{"compound": "the gas-phase ligand exchange Ti(CH3)3Cl + Al(CH3)3 → Ti(CH3)4 + Al(CH3)2Cl", "method": "ωB97X-D3(BJ)", "Ti-C distance (new bond, first product) [Å]": 2.06, "BO_Mayer(Ti–C) of the new bond in product 1": 1.09, "q_Hirshfeld(Ti) in product 1 [e]": 0.56, "r(Al–Cl) for the bond formed in the second product [Å]": 2.11, "Mayer bond order (MBO) of the newly formed Al–Cl bond in the second product": 1.14, "Hirshfeld partial charge q(Al) in the second product [e]": 0.58}
{"compound": "initially bare Ge(100), with buckled dimers (p(2×2)), after adsorbing 12.5 N per nm²", "system": "removal of one surface atom as Ge(g), 1.28 nm² cell", "method": "rev-vdW-DF2//r²SCAN+rVV10", "remark": "not checked against measurements; a rebuilt layer, which a real surface needn't reach; an upper bound", "energy required for removal at the least strongly held site found, any ligands being taken from the surface [eV]": 4.77}